1. multilayer MoS₂ (N = 4 layers) in AbA/BcB/CaC/AbA registry, stacking read from the bottom up, capitals denote anions, perpendicular displacement field D/ε0, positive from bottom to top, ions clamped: LDA (remark: not checked against measurements) out-of-plane electronic polarizability per area over ε0 (slope of the potential step against the field) 20.84 Å
2. an O vacancy near the interface of orthorhombic Hf0.5Zr0.5O2(100) on amorphous SiO2, 5.8 Å into the amorphous SiO2 from interface 2, at a site bonded to 2 Si: HSE06 (remark: one site in one model; a metastable level; this method missed its lab check) transition level above valence band of orthorhombic Hf0.5Zr0.5O2 (+2/+1) 1.24 eV, transition level below conduction band of orthorhombic Hf0.5Zr0.5O2 (+2/+1) 4.32 eV, transition level above valence band of amorphous SiO2 (+2/+1) 1.83 eV, transition level below conduction band of amorphous SiO2 (+2/+1) 5.64 eV, transition level above valence band of orthorhombic Hf0.5Zr0.5O2 (+1/0) 0.87 eV, transition level below conduction band of orthorhombic Hf0.5Zr0.5O2 (+1/0) 4.70 eV
3. wurtzite AlN in P6₃mc, pair made of O substituting for N and a vacant N site, most stable configuration of each charge state: HSE06 (remark: not checked against measurements) lowest principal value of the elastic dipole (positive if it expands the crystal) (charge +1, Fermi level at the valence band top) -7.9 eV, middle principal value of the elastic dipole (positive if it expands the crystal) (charge +1, Fermi level at the valence band top) -4.7 eV, highest principal value of the elastic dipole (positive if it expands the crystal) (charge +1, Fermi level at the valence band top) 7.1 eV
4. (011̄2) surface of InF₃, top In atom (originally bonded to 6 F) carrying 2 H (the surface has 2 F fewer), in-plane supercell area: 1.17 nm2: r²SCAN+rVV10 (remark: a state may be metastable) Bader charge of the In atom 1.82 e, total Bader charge of the ligands -0.62 e, outward displacement of the In atom 0.32 Å, length of the In atom's shortest bond to the surface 2.09 Å, number of the In atom's remaining bonds to the surface 4
5. amorphous Al₂O₃ with 7.2 OH per 100 Å² of surface, reaction [C2H5O]* + Ru(EtCp)2 → EtCp* + [C2H5O]Ru(EtCp) (Ru(EtCp)2 = bis(ethylcyclopentadienyl)ruthenium) at a full inhibitor layer of ethanol (bound by EtOH + OH* → C2H5O* + H2O; 5.4 per nm²), less one molecule per cell,, in-plane cell area 1.11 nm², pressure of the gas 10 Pa: transition-state theory on r²SCAN+rVV10 (remark: not checked against measurements; a higher saddle may lie on the way; from a constrained structure, not a true saddle; one patch of a glass that a learned potential made; the products lie above the transition state; the slab has a lower form; with estimated vibrations) log10 of the prefactor of the reaction from the adsorbed state in s⁻¹ (250 °C) 11.9, log10 of the rate constant of the reaction from the adsorbed state in s⁻¹ (250 °C) -29.3
6. Ta-doped Pt(111) (one substitutional Ta in the topmost layer): rev-vdW-DF2 height of Ta above the clean surface's top atoms -0.13 Å, displacement of Ta from the lattice site 0.13 Å, distance from Ta to the nearest Pt 2.66 Å, Bader charge of Ta 1.64 e, largest displacement of a host atom 0.08 Å
7. gas-phase reaction Al(CH3CH(CH2)CH3)I2 → Al(CH3)I2 + CH3CHCH2: transition-state theory on PBE0-D3(BJ) with Lindemann falloff (remark: the same calculation in ωB97M-V missed its lab check on main-group rates) log10 of the rate constant in s⁻¹ (300 °C, in 100 Pa of N2) -0.5
8. YAG (Y₃Al₅O₁₂) in Ia3̄d, N substituting for O: HSE06 distance from the N atom to its nearest neighbour, Al (charge 0) 1.84 Å, displacement of the N atom from the lattice site (charge 0) 0.09 Å
9. CHOH adsorbed on Si-terminated Mo5Si3(110): r²SCAN+rVV10//rev-vdW-DF2 (remark: the same calculation in rev-vdW-DF2 missed its lab check) formation energy (against CH4(g), H2O(g) and H2(g)) 1.55 eV
10. isolated neutral Fe–La atom pair, lowest-lying state found, measured from the free-atom dissociation limit: scalar-relativistic LDA (remark: not checked against measurements) interaction energy (0.7 Å apart) 652.1 eV, interaction energy (0.8 Å apart) 381.7 eV, interaction energy (0.9 Å apart) 220.7 eV, interaction energy (1 Å apart) 127.0 eV, interaction energy (1.1 Å apart) 72.66 eV, interaction energy (1.2 Å apart) 40.57 eV
11. non-crystalline In-Zn oxide of metal composition In:Zn = 1:3, Zn atom (bonded to 4 O at 1.91 to 2.01 Å), defect-free, melt-quenched sample 3: LAK on r²SCAN geometries (remark: such values missed their lab check; a learned potential made the glass) quadrupole coupling C_Q of ⁶⁷Zn 22.1 MHz
12. wurtzite AlN co-doped with Li (16.7% of cation sites) and P (16.7% of cation sites), zero pressure, one Al₃₂Li₈P₈N₄₈ SQS: HSE06 longitudinal sound speed along c at open circuit 9.48 km/s
13. the gas-phase dissociative ionization e⁻ + SiH3CH2SiH2Me → SiH3CH2SiH2⁺ (rearranged) + CH3 + 2 e⁻, parent molecule: 1,3-disilabutane: r²SCAN-D4//ωB97X-D3(BJ) (remark: not checked against measurements) thermochemical threshold energy at 0 K 10.19 eV
14. the aqueous cleavage of the Si-Sn bond of SiF3-SnH3 (a cluster model of SiGeSn) by HF2⁻, 3 further explicit waters, etchant at 1 mol/L, associative path: ωB97M-V/SMD//B3LYP-D4 (remark: this method missed its lab check; the change with temperature is unreliable; rough, as its top isn't a saddle) Gibbs energy barrier at 80 °C (largest rise from the reactants or any minimum reached first) 34.1 kJ/mol, log10 of the Eyring rate per bond in s⁻¹ (80 °C, 1 mol/L of etchant) 7.8
15. body-centered cubic Mo, diffusion of Mo-site Au via Mo vacancies, path: the lowest for long-range travel: PBEsol (remark: this method missed its lab check) migration barrier at a hydrostatic volume change of -1.5% 1.395 eV, migration barrier at a hydrostatic volume change of +1.5% 1.375 eV, migration barrier at -2% biaxial strain in the (110) plane in the most favourable orientation 1.294 eV, migration barrier at +2% biaxial strain in the (110) plane in the most favourable orientation 1.303 eV, migration barrier at -1% strain under uniaxial stress along [100] in the most favourable orientation 1.372 eV, migration barrier at +1% strain under uniaxial stress along [100] in the most favourable orientation 1.371 eV
16. the aqueous conversion of [Al(C4H3O6)(H2O)3] (octahedral, singlet, ligand bound by 1 alcohol O and 2 carboxyl O, protonated at alcohol O) to [Al(C4H4O6)(OH)(H2O)2] (octahedral, singlet, ligand bound by 1 alcohol OH and 2 carboxyl O, protonated at alcohol O and coordinated alcohol O), balanced by liquid water; ligand, in any protonation state: L-tartrate: ωB97M-V/SMD//B3LYP-D4 with no outer waters (remark: not checked against measurements) standard Gibbs energy change at 25 °C 9.8 kJ/mol
17. non-crystalline Ga-Zn oxide of metal composition Ga:Zn = 1:5, O atom (bonded to 3 Zn; 3.91 Å from the defect) at interstitial H (charge -1; as a hydroxyl; nearest metals Zn at 2.4 Å, Zn at 2.4 Å, Zn at 2.4 Å, Ga at 2.9 Å and Zn at 2.9 Å): r2SCAN (remark: not checked against measurements; a learned potential made the glass; metals trap two of the electrons, and in HSE06 such forms are almost never as stable as charge +1; without the cell's charged background, about 0.2 eV higher per unit of positive charge; with the core hole its sign may differ) initial-state O 1s binding-energy shift (relative to its element's mean in the defect-free film) -0.22 eV, initial-state O 1s binding-energy shift (relative to the same atom without the defect) 0.14 eV
18. Ba₇Al₄Ge₉ in Fmm2, r2SCAN-relaxed structure, c < a < b: HSE06 ballistic conductance per area (across the (001) plane) 0.178 ×10¹⁵ S/m², ballistic conductance per area (across the (100) plane) 0.0719 ×10¹⁵ S/m², ballistic conductance per area (across the (010) plane) 0.0841 ×10¹⁵ S/m², ballistic conductance per area (across the (110) plane) 0.0777 ×10¹⁵ S/m², ballistic conductance per area (across the (101) plane) 0.146 ×10¹⁵ S/m², ballistic conductance per area (across the (011) plane) 0.171 ×10¹⁵ S/m²
19. amorphous InGaZnO₄ (a-InGaZnO₄), O atom (bonded to 1 In and 2 Ga; 2.93 Å from the defect) at an O vacancy holding one H (charge -1; as H on metal; the missing O was bonded to 1 In and 3 Zn; nearest metals Zn at 1.7 Å, Zn at 1.9 Å, Zn at 2.6 Å, In at 3.1 Å and Ga at 3.3 Å): LAK on r²SCAN geometries (remark: such values missed their lab check; a learned potential made the glass; metals trap two of the electrons, and in HSE06 such forms are almost never as stable as charge +1) quadrupole coupling C_Q of ¹⁷O 5.33 MHz
20. additional ruthenium atom in the amorphous Si₂N₂O matrix, energetically preferred site of each cell, arithmetic mean over cells: r²SCAN+rVV10 on r²SCAN geometries (remark: not checked against measurements; a learned potential made the glass; the guest binds to a flaw of the glass in some cells; inside a band) transition level above valence band (+3/+2) -1.03 eV
21. Si–Si oxidation by HO₂⁻(aq) in silicon modeled as the Si(OH)₃-SiH₃ cluster, microsolvated by 3 additional H2O, c(etchant) = 1 mol/L, oxidation in multiple steps: ωB97M-V/SMD//B3LYP-D4 (remark: this method missed its lab check) Gibbs energy barrier at 25 °C (largest rise from the reactants or any minimum reached first) 30.9 kJ/mol, log10 of the Eyring rate per bond in s⁻¹ (25 °C, 1 mol/L of etchant) 7.4, log10 of the second-order Eyring rate constant per bond in L mol⁻¹ s⁻¹ (25 °C, dilute limit) 9.1
22. aqueous-phase Si–N bond breaking by H₃PO₄ in silicon nitride modeled by the Si(NH₂)₂F-NHSiH₃ cluster, plus 3 explicit H2O, etchant conc. 1 M, proceeding associatively: r²SCAN-D4/SMD//B3LYP-D4 (remark: this method missed its lab check; probably overstates the barrier, as another protonated group would leave first; ωB97M-V's Si-N barriers are far below those from measured etch rates) Gibbs energy barrier at 25 °C (largest rise from the reactants or any minimum reached first) 26.4 kJ/mol, log10 of the Eyring rate per bond in s⁻¹ (25 °C, 1 mol/L of etchant) 8.2
23. the reaction Al(N(CH3)2)3* + Ti(N(CH3)2)2Cl2* → Al(N(CH3)2)3Cl* + Ti(N(CH3)2)2Cl* on Al-terminated Al3Ti(110): harmonic transition-state theory on r²SCAN+rVV10//rev-vdW-DF2 (remark: the same calculation in rev-vdW-DF2 missed its lab check on barriers; close to its periodic image, so may depend on the cell's size; a much lower path may exist) log10 of the forward rate constant in s⁻¹ (200 °C, per site at unit coverages) -2.4, log10 of the forward rate constant in s⁻¹ (300 °C, per site at unit coverages) 0.5, log10 of the forward rate constant in s⁻¹ (400 °C, per site at unit coverages) 2.5, log10 of the backward rate constant in s⁻¹ (300 °C, per site at unit coverages) 3.1
24. dangling bond of C3≡Si• type near the SiO₂ interface with both polar faces of 4H-SiC (model 2), 0.8 Å from the SiO₂/4H-SiC(0001) Si-face interface (interface 1), on the 4H-SiC side: HSE06 (remark: one site in one model; this method failed its lab check) transition level above valence band of 4H-SiC (+1/0) 1.77 eV, transition level above valence band of 4H-SiC (0/-1) 2.93 eV